compound & system & method & remark & vertical charge transition level above the Si0.5Ge0.5 VBM (charge +1 → 0) [eV] & Franck-Condon shift in the final state of the +1 → 0 charge transition [eV] & configuration coordinate displacement ΔQ for the +1/0 transition [amu^½ Å] \\
\hline
vacant Si site near the interface between a pseudomorphic Si0.5Ge0.5 layer and its Si(001) substrate & 4.8 Å from interface 1 into the Si, bonded to 4 Si atoms & hybrid DFT (HSE06) & one site in one model; one charge is only metastable; this method missed its lab check & -0.13 & 0.21 & 6.1 \\